Simulation summary

Formula	Symmetry	System	Method	Result
La2Zr2O7	Fd-3m	Au substituting for Zr, 1 in 8	r2SCAN+D3(BJ)-ATM	M_tot per cell 1 μ_B; maximum atom-resolved spin moment 0.364 μ_B
Rh2Pt	I4/mmm, tetragonal	point defect Pt_Rh×, 27-atom supercell	HSE06 hybrid DFT	near-Fermi-level density of states (DOS, window half-width ≈ 0.4 eV) 1.060 states/eV per atom